Simulation summary

At the r²SCAN level, Ni on Si's site at the C core of the basal 30° Shockley partial in carborundum (SiC) [P63mc] (4H polytype, Burgers vector 1/3⟨1-100⟩, line along ⟨11-20⟩, glide plane (0001), core structure: glide set, with its core atoms paired along the line, one defect per 12.3 Å of line) (remark: this method missed its lab check in Si) shows a binding energy to the dislocation (positive if they attract, charge -1) of 1.27 eV and a binding energy to the dislocation (positive if they attract, charge 0) of 1.55 eV.
According to optB88-vdW on rev-vdW-DF2 geometries, an ordered monolayer of the sulfonic acid C4H10O3S (R-SO3H → RSO3* + ½ H2, R = butyl) on bare Mo(110) surface (grafting density 4.77 molecules/nm², 1 per simulation cell) (remark: not checked against measurements) has a reaction energy per molecule (from the uncoated surface and the gas, negative if favourable) of -3.00 eV.
At the scalar-relativistic PBE0 level, an isolated neutral B–La atom pair (lowest-energy spin-unrestricted solution found) (remark: unlike r2SCAN's) shows a net number of unpaired spins (0.15 Å apart) of 0.00.
According to scalar-relativistic Hartree-Fock, an isolated pair of neutral H and Nb atoms (lowest electronic state found, head-on collision, by centre-of-mass energy) (remark: not checked against measurements) has a distance of closest approach (at 1000 eV) of 0.183 Å and a distance of closest approach (at 3000 eV) of 0.0973 Å.